{"compound": "Ti13Nb3", "space_group": "Amm2, No. 38", "method": "r2SCAN meta-GGA", "density of states within about 0.4 eV of the Fermi level [states/eV per atom]": 1.304}
{"compound": "PbCN2", "space_group": "Pnma, No. 62", "method": "DFT-LDA", "calculated band gap [eV]": 1.27}
{"compound": "InGaAlP3", "space_group": "Pm, No. 6", "system": "neutral In-on-P antisite (next to 1 Al, 1 Ga and 2 In), calculated in a cell of 24 atoms", "method": "r2SCAN meta-GGA", "calculated gap between filled and empty levels [eV]": 0.000}
{"compound": "VTlF2", "space_group": "R-3m", "system": "(11-20) surface, 9.8 Å film", "method": "r²SCAN+D3(BJ)-ATM", "net magnetic moment [μB/atom]": 0.76}
{"compound": "K2SrZn2SeS3", "space_group": "Cm, No. 8", "method": "HSE06 hybrid DFT", "mean distance from S to its nearest neighbour [Å]": 2.332, "mean distance from Se to its nearest neighbour [Å]": 2.547}
{"compound": "Ta2RuPt(001) slab", "space_group": "C2/m, No. 12", "system": "thickness t = 14.5 Å", "method": "HISS+SOC", "calculated band gap [eV]": 0.00}
{"compound": "cubic SnTe", "system": "substitutional Rh impurity at the Sn site, on 1 of 16 sublattice sites", "method": "HSE06 hybrid DFT", "remark": "doubtful", "net spin moment of the cell [μB]": 1}
{"compound": "TiPdAl(10-10) slab", "space_group": "P63/mmc, No. 194", "system": "thickness t = 15.4 Å", "method": "r²SCAN+SOC", "density of states within about 0.2 eV of the Fermi level [states/eV per atom]": 0.820}